Computed values

MgNi2W3O12(310) [#13]
functional: r²SCAN+U
surface energy: 1.01 J/m²

CsTlMnCl4(112) [#129]
functional: r²SCAN+U
surface energy: 0.19 J/m²

CrB-type YGe(111)
functional: r2SCAN meta-GGA
surface energy: 1.01 J/m²

Bi5Se8(311) [#216]
functional: r²SCAN+rVV10
surface energy: 0.29 J/m²